Calculated properties

- gamma-titanium monohydride in P4₂/mmc: isotropic Eliashberg theory in r2SCAN superconducting temperature by isotropic Eliashberg theory in r2SCAN 0.0 K
- Li₅TlB₄ in Pmm2: isotropic Eliashberg theory in r2SCAN superconducting temperature by isotropic Eliashberg theory in r2SCAN 2.7 K